DFT results

r²SCAN+rVV10 run on NH2/NH-terminated amorphous Si3N4 (4.3 NH2/nm², 4.3 NH/nm²), reaction Mo(CO)6 → MoC6O6(NH2)* (in which the surface's Si-N bond parts, with what it took from the surface in brackets) at a full inhibitor layer of benzotriazole (bound by benzotriazole + NH2* → C6H4N3* + NH3; 3.4 per nm²), less one molecule per cell,, 1.16 nm² cell (remark: not checked against measurements; from a constrained structure, not a true saddle; its edge-sharing tetrahedra may be unusually reactive; one patch of a glass that a learned potential made; the slab has a lower form) finished: transition-state energy (relative to the separated reactants) = 2.97 eV, activation barrier (from the adsorbed state) = 3.66 eV, shift of the transition-state energy by the inhibitor (inhibited less uninhibited surface, each at its best site) = 1.97 eV
ωB97M-V//r²SCAN+rVV10 run on amorphous SiO2 surface with an OH density of 4.1 nm⁻², reaction Mo(CO)6 → Mo(CO)5* + CO at a full inhibitor layer of HCOOH (bound by HCOOH + OH* → CHO2* + H2O; 4.1 per nm²), less one molecule per cell,, 1.45 nm² cell (remark: not checked against measurements; one patch of a glass that a learned potential made; the slab has a lower form) finished: transition-state energy (relative to the separated reactants) = 0.85 eV, activation barrier (from the adsorbed state) = 1.81 eV, shift of the transition-state energy by the inhibitor (inhibited less uninhibited surface, each at its best site) = 0.64 eV, reaction energy (from the separated reactants to the adsorbed products) = 0.61 eV, reaction energy (from the separated reactants to the separated products) = 0.74 eV
rev-vdW-DF2//r²SCAN+rVV10 run on pristine amorphous Al2O3, reaction MoOCl4 → MoOCl3* + Cl*, 1.11 nm² cell (remark: r2SCAN+rVV10 missed its lab check on barriers; one patch of a glass that a learned potential made) finished: transition-state energy (relative to the separated reactants) = -1.24 eV
r²SCAN+rVV10 run on amorphous Ta2O5 with 4.7 OH per nm², reaction O-H* + MoCl5 → O-MoCl4* + HCl at a full inhibitor layer of acetic acid (bound by AcOH + OH* → C2H3O2* + H2O; 3.9 per nm²), less one molecule per cell,, 1.27 nm² cell (remark: not checked against measurements; one patch of a glass that a learned potential made; the slab has a lower form) finished: transition-state energy (relative to the separated reactants) = -0.57 eV, activation barrier (from the adsorbed state) = 1.15 eV, shift of the transition-state energy by the inhibitor (inhibited less uninhibited surface, each at its best site) = 1.58 eV, reaction energy (from the separated reactants to the adsorbed products) = -1.47 eV, reaction energy (from the separated reactants to the separated products) = -1.18 eV
r²SCAN+rVV10 run on clean (0001) surface of ruthenium, reaction HfCp(NMe2)3 → Hf(C5H5)(NMe2)2* + NMe2* (HfCp(NMe2)3 = (cyclopentadienyl)tris(dimethylamido)hafnium) at a full inhibitor layer of trimethoxy(propyl)silane (bound by Si(nPr)(OMe)3 → SiC6H15O3* + ½ H2; 1.9 per nm²), 1.57 nm² cell (remark: not checked against measurements; the inhibitors move aside, over an unknown barrier) finished: transition-state energy (relative to the separated reactants) = 2.03 eV, activation barrier (from the adsorbed state) = 2.82 eV, shift of the transition-state energy by the inhibitor (inhibited less uninhibited surface, each at its best site) = 4.52 eV
rev-vdW-DF2//r²SCAN+rVV10 run on clean (110) surface of tungsten, reaction HfCp(OMe)3 → Hf(C5H5)(OMe)2* + OMe* (HfCp(OMe)3 = (cyclopentadienyl)trimethoxohafnium) at a full inhibitor layer of (dimethylamino)trimethylsilane (bound by SiMe3(NMe2) → SiC5H14N* + ½ H2; 2.0 per nm²), 1.48 nm² cell (remark: not checked against measurements; from a constrained structure, not a true saddle; its electronic state is in doubt; the inhibitors move aside, over an unknown barrier) finished: transition-state energy (relative to the separated reactants) = 1.47 eV, activation barrier (from the adsorbed state) = 2.06 eV, shift of the transition-state energy by the inhibitor (inhibited less uninhibited surface, each at its best site) = 4.24 eV
rev-vdW-DF2//r²SCAN+rVV10 run on model native oxide of Cu: Cu2O(100), bridging OH coverage 5.6 per nm², reaction TiCl4 → TiCl3* + Cl* (with one of the surface's OH pulled off it and onto the Ti, so that the unit has no bond to the surface), 1.43 nm² cell (remark: r2SCAN+rVV10 missed its lab check on barriers) finished: transition-state energy (relative to the separated reactants) = -0.90 eV
optB88-vdW//r²SCAN+rVV10 run on amorphous HfO2 with 6.7 OH per nm², reaction O-H* + Hf(MeCp)2Me2 → O-Hf(MeCp)2Me* + CH4 (Hf(MeCp)2Me2 = dimethylbis(methylcyclopentadienyl)hafnium) at a full inhibitor layer of bis(dimethylamino)dimethylsilane (bound by SiMe2(NMe2)2 + H* → SiC4H12N* + C2H7N; 1.7 per nm²), less one molecule per cell,, 1.19 nm² cell (remark: not checked against measurements; one patch of a glass that a learned potential made) finished: transition-state energy (relative to the separated reactants) = -0.51 eV, activation barrier (from the adsorbed state) = 1.05 eV, shift of the transition-state energy by the inhibitor (inhibited less uninhibited surface, each at its best site) = 0.07 eV, reaction energy (from the separated reactants to the adsorbed products) = -2.52 eV, reaction energy (from the separated reactants to the separated products) = -2.17 eV